First-principles data

[LAK on r2SCAN geometries] non-crystalline In–Ga–Zn oxide with [In]:[Ga]:[Zn] = 1:3:2, Ga atom (bonded to 5 O; 3.09 Å from the defect) at an O vacancy (charge 0; the missing O was bonded to 1 In, 1 Ga and 1 Zn; nearest metals Ga at 1.4 Å, Zn at 1.6 Å, In at 2.4 Å, Ga at 3.1 Å and In at 3.4 Å) (remark: such values missed their lab check; a learned potential made the glass): gallium-71 quadrupolar coupling C_Q = -12.5 MHz
[HSE06 on r2SCAN geometries] a-InGaZnO₄ at a low density of 4.75 g/cm³, Ga atom (bonded to 4 O; 3.93 Å from the defect) at an O vacancy holding one H (charge -1; as H on metal; the missing O was bonded to 1 Ga and 2 Zn; nearest metals Ga at 1.8 Å, Zn at 2.3 Å, Zn at 2.7 Å, In at 3.1 Å and Ga at 3.8 Å) (remark: such values missed their lab check; a learned potential made the glass; metals trap two of the electrons, and in HSE06 such forms are almost never as stable as charge +1): gallium-71 quadrupolar coupling C_Q = -9.4 MHz